DFT results

| crystal | space group | system | functional | magnetization M [μB/atom] |
|---|---|---|---|---|
| Ti3GaO6 | R3 | - | GGA-PBE | 0.10 |
| HfVSe4 | P2/m | two-dimensional (2D) nanosheet, 1 layer | LDA | 0.19 |